Computed values

At the r2SCAN+SOC level, a BaCa$_{4}$Sr$_{8}$(100) slab [I4/m] (22.1 Å slab) shows a workfunction of 2.6 eV.